formula  method  remark  energy change on moving the defect from bulk CoSi<sub>2</sub> to the boundary (negative if energetically favourable) [eV]
diffusion of the interstitial H along the Σ3 (112)[1-10] symmetric tilt grain boundary in fluorite CoSi2  PBEsol  not checked against measurements  -0.44